{"formula": "TaNb2Se5", "sg": "Cm", "xc": "r2SCAN+rVV10", "average volume per atom [Å^3/atom]": 20}
{"formula": "hexagonal OsTa2C", "sg": "P63/mmc, hexagonal", "case": "(10-10) surface", "xc": "r2SCAN", "surface energy γ [J/m²]": 2.2}
{"formula": "orthorhombic Be4SiN4", "sg": "Pmm2, orthorhombic", "case": "(010) surface", "xc": "r2SCAN", "remark": "may be polar", "surface energy γ [J/m²]": 3.0}
{"formula": "hexagonal Mo2O3", "sg": "P63/mcm, hexagonal", "xc": "r2SCAN+U", "formation energy from the elements [eV per atom]": -1.6}
{"formula": "GeS2", "sg": "P1", "xc": "HSE06", "calculated energy gap [eV]": 4.0, "observed": "GeS2 (amorphous, glass): optical gap 3.2 eV (approximate)"}
{"formula": "ReB2-type MnB2", "sg": "P63/mmc, hexagonal", "xc": "r2SCAN", "density [g/cm3]": 5.53, "crystal binding energy relative to isolated atoms [eV per atom]": 5.44, "DOS at the Fermi level [per eV per atom]": 0.231, "observed": "MnB2 (hexagonal, P6/mmm): density 5.3 g/cm³ (298 K)"}
{"formula": "hexagonal Mo3Cu2TeS4", "sg": "P6/mmm, hexagonal", "xc": "r2SCAN", "remark": "the magnetic order is undecided", "net spin moment [Bohr magnetons per atom]": 0.1}
{"formula": "monoclinic HfCrBaO6", "sg": "P21, monoclinic", "xc": "r2SCAN", "average volume per atom [Å^3/atom]": 15}